Ca3Al2Sb4 (space group Pnnm), (010) surface
functional: DFT (r2SCAN)
surface energy: 0.64 J/m2

trigonal Cd1 Mg1 S2 (space group P3m1, trigonal)
functional: hybrid DFT (HSE06)
computed least direct gap: 2.64 eV

orthorhombic Ag2 Au1 Ir1 S4 (space group Pbam, orthorhombic)
functional: hybrid DFT (HSE06)
computed least direct gap: 1.66 eV
density: 7.63 g/cm³

Ti3SnO8 (space group Immm)
functional: DFT (r2SCAN)
mean electron mass: 1.05 m_e

trigonal As2 Mg2 Sn1 (space group P-3m1, trigonal), carriers: holes
functional: HSE06 with spin-orbit coupling where it matters, at 300 K
density-of-states mass of the holes in HSE06: 0.17 mₑ

YCoNiSi2 (space group I-4m2)
functional: DFT (PBEsol)
remark: the magnetic order is undecided
net moment: 0.17 μB/atom

monoclinic C4 Ta1 Ti2 W1 (space group P2/m, monoclinic)
functional: DFT (r2SCAN)
bulk modulus: 310 GPa

monoclinic Hg1 Sb8 Zn3 (space group P21, monoclinic), temperature: 300
functional: Boltzmann equation in r2SCAN+rVV10
mean lattice thermal conductivity at 300 K by the Boltzmann equation in r2SCAN: 2.54 W/(m K)
lattice thermal conductivity in its worst direction at 300 K by the Boltzmann equation in r2SCAN: 2.29 W/(m K)
ratio of the best direction's lattice thermal conductivity to the worst's at 300 K by the Boltzmann equation in r2SCAN: 1.18
mean width of the phonons, as a share of their frequency, at 300 K by the Boltzmann equation in r2SCAN: 1.38 %
share of the lattice thermal conductivity that is tunnelling between modes at 300 K by the Boltzmann equation in r2SCAN: 3.11 %

orthorhombic Pt1 Si2 (space group Cmce, orthorhombic), spin-paired calculation
functional: DFT (r2SCAN)
volume: 15.5 Å³/atom

orthorhombic Hf2 O8 Sc1 Ta1 (space group Immm, orthorhombic)
functional: PBE0
electronic permittivity: 4.23
lowest optical vibration at Γ: 67 cm⁻¹
highest vibration at Γ, with the longitudinal shift: 836 cm⁻¹

tetragonal Al1 Cu1 Hg2 Te4 (space group I-42m, tetragonal)
functional: DFT (r2SCAN)
net moment: 0.00 μB/atom

ilmenite-type TiSnO3
functional: HSE06+D3
computed least direct gap: 2.21 eV
density: 4.88 g/cm³
energy above competing phases: 44 meV/atom

Mn2Si (space group P-62m)
functional: DFT (r2SCAN)
bulk modulus: 142 GPa

cubic Ru1 Sb1 Ta1 (space group F-43m, cubic)
functional: DFT (r2SCAN)
density: 11.51 g/cm³
energy above competing phases: -134 meV/atom
cohesive energy: 6.06 eV/atom

cubic silver metaantimonate (space group Pn-3, cubic)
functional: DFT (r2SCAN)
energy of formation: -1.10 eV/atom

ScAl2N3 (space group Cmc21)
functional: DFT (r2SCAN)
electronic permittivity: 5.02
lowest optical vibration at Γ: 217 cm⁻¹
highest vibration at Γ, with the longitudinal shift: 867 cm⁻¹
mean frequency of the polar vibrations: 429 cm⁻¹